Computed values

crystal & space group & system & functional & remark & E_form [eV] \\
\hline
In7P5Sb2 & P1 & neutral antisite P on the Sb sublattice (site 1 of 2), vs. pure elements, 28 atoms/cell & DFT-HSE06 & doubtful: it includes the strain energy of another functional's geometry & -0.23 \\
Pt3Se4 & R-3m & neutral N interstitial defect, 28-atom supercell, Se-rich conditions & PET-OMat-S (machine-learned potential) & doubtful: it includes the strain energy of another functional's geometry & 3.29 \\
Ta4CrFe3 & P4/mmm & neutral Ta vacancy (next to 8 Fe), 32-atom cell, from the pure elements & SevenNet-0 (machine-learned potential) & - & 3.09 \\
CuPtSb & F-43m & neutral vacant Pt site, vs. pure elements, 24 atoms/cell & r2SCAN+SOC & - & 1.27 \\
GaTaO4 & Pnc2 & neutral Ta-on-Ga antisite, 24-atom cell, from the pure elements & MACE-MPA-0 (machine-learned potential) & doubtful & -1.89 \\
AlCu2Pt & P4/mmm & neutral antisite Al on the Pt sublattice, vs. pure elements, 32 atoms/cell & DFT-PBEsol & - & 1.42 \\
yttrium aluminium monoclinic (YAM) & - & neutral vacant Al site (site 2 of 2), vs. pure elements, 60 atoms/cell & DFT-PBEsol & - & 12.02 \\
TaMo2Se2Te4 & P3m1 & neutral Te vacancy (site 4 of 4), 36-atom cell, from the pure elements & SCAN+rVV10 & doubtful: it includes the strain energy of another functional's geometry & 2.76 \\
IrV3 & Fm-3m & neutral vacant vanadium site (next to 8 V), 32-atom supercell, V-rich conditions & r2SCAN-L & doubtful: it includes the strain energy of another functional's geometry & 1.60 \\
Ru5Ta4Zn & P4/mmm & neutral H interstitial defect, vs. pure elements, 40 atoms/cell & DFT-r2SCAN & - & 0.51 \\
BiFeO4 & I41md & neutral vacant Bi site, vs. pure elements, 36 atoms/cell & r2SCAN+rVV10 & doubtful: it includes the strain energy of another functional's geometry & 6.04 \\
Rh2YZn3 & P6/mmm & neutral vacant Zn site, vs. pure elements, 36 atoms/cell & DFT-r2SCAN & - & 1.96 \\
C2SbSc4Te & P-6m2 & neutral antisite Te on the Sc sublattice (site 1 of 2), vs. pure elements, 32 atoms/cell & DFT-PBEsol & - & 3.94 \\
Fr2PoCl4Br2 & I4/mmm & neutral Br vacancy, 36-atom cell, from the pure elements & DFT-HSE06 & doubtful: it includes the strain energy of another functional's geometry & 1.75 \\
AgNiSr3 & P-1 & neutral B interstitial defect, vs. pure elements, 30 atoms/cell & vdW-DF2 & doubtful: it includes the strain energy of another functional's geometry & -0.25 \\
CuNi2Sn & P4/mmm & neutral antisite Cu on the Sn sublattice, vs. pure elements, 32 atoms/cell & DFT-PBEsol & - & 0.64 \\
CrPt6Y & P4/mmm & neutral vacant Pt site (next to 8 Pt and 4 Y), vs. pure elements, 32 atoms/cell & DFT-HSE06 & doubtful: it includes the strain energy of another functional's geometry & 0.70 \\
CuPdV3 & I4mm & neutral vacant Cu site, vs. pure elements, 25 atoms/cell & DFT-r2SCAN & - & 1.24 \\
C4NbSi2Ti & P3m1 & neutral vacant C site (next to 1 Si and 3 Ti), vs. pure elements, 32 atoms/cell & DFT-r2SCAN & - & 1.37 \\
CoNaNi2O6 & C2/m & neutral vacant O site (site 2 of 2), vs. pure elements, 30 atoms/cell & DFT (LDA) & doubtful: it includes the strain energy of another functional's geometry & 2.60 \\
NaS3Tl & Cm & neutral vacant Tl site, vs. pure elements, 30 atoms/cell & SevenNet-l3i5 (machine-learned potential) & doubtful: it relaxed to a cell whose proportions differ from the given one's by over 8% & 0.78 \\
MoNi4Pt & F-43m & neutral vacant Pt site, vs. pure elements, 24 atoms/cell & rev-vdW-DF2 & doubtful: it includes the strain energy of another functional's geometry & 2.93 \\
MgCoB & P4/nmm & neutral Co vacancy, 24-atom cell, from the pure elements & DFT-HSE06 & doubtful: it includes the strain energy of another functional's geometry & 2.67 \\
NbSnTiZn & Pmmm & neutral vacant Sn site, vs. pure elements, 32 atoms/cell & DFT-r2SCAN & - & 2.82 \\
Ba2Pt3Zn6 & P31m & neutral interstitial Zn, vs. pure elements, 33 atoms/cell & DFT-PBEsol & - & -0.07 \\
HfCo4Zn8 & C2/m & neutral H interstitial, 26-atom cell, from the pure elements & BEEF-vdW & doubtful: it includes the strain energy of another functional's geometry & 0.19 \\
LaPt3Sn & P4mm & neutral interstitial La, vs. pure elements, 30 atoms/cell & PET-OMat-S (machine-learned potential) & - & -0.98 \\
MgS5SeZn5 & Cm & neutral antisite Mg on the Zn sublattice (site 3 of 5), vs. pure elements, 36 atoms/cell & DFT-PBEsol & - & -1.08 \\
cadmium iodide & - & neutral vacant I site in a sheet, 36-atom supercell, I-rich conditions & DFT-HSE06 & doubtful: it includes the strain energy of another functional's geometry & 2.85 \\
ordered Sn0.3125Ge0.375Si0.3125 & P3m1 & neutral vacant Sn site (next to 3 Ge and 1 Si), vs. pure elements, 64 atoms/cell & DFT-HSE06 & doubtful: it includes the strain energy of another functional's geometry & 2.69 \\
KN2Ta & I-42d & neutral vacant K site, vs. pure elements, 32 atoms/cell & r2SCAN+D3(BJ)-ATM & - & 3.51 \\
Ga5LaRh & P4/mmm & neutral B interstitial defect, vs. pure elements, 28 atoms/cell & MACE-MPA-0 (machine-learned potential) & - & 1.04 \\